## entrance-channel complex between Ir(acac)(CO) and PH3 on the gas-phase oxidative-addition path to IrH(acac)(PH2)(CO), singlet; acac: acetylacetonate
ωB97X-D3(BJ) results
phosphorus–hydrogen distance for the bond that the reaction cleaves: 1.41 Å
bond order (Mayer) of the P–H bond broken on going from reactants to products: 0.94
Ir–P separation for the bond created by the reaction: 2.20 Å
Ir–P Mayer BO (bond made in the reaction): 1.22
Ir–H separation for the bond created by the reaction: 3.07 Å
Ir–H Mayer BO (bond made in the reaction): 0.00